Computed values

- gaseous MoH4⁺, quartet, rearranged, cation of: molybdenum tetrahydride: B2GP-PLYP-D3(BJ)//ωB97X-D3(BJ) (remark: the doublet is spin-contaminated, so the true gap may differ much) Eel(doublet) − Eel(quartet) 0.22 eV